Calculations on a (0 1 0)-oriented surface of monoclinic ScAl₅N₆ (C2/m) (4.4 Å thick film) with PBEsol yield a work function Φ of 4.34 eV.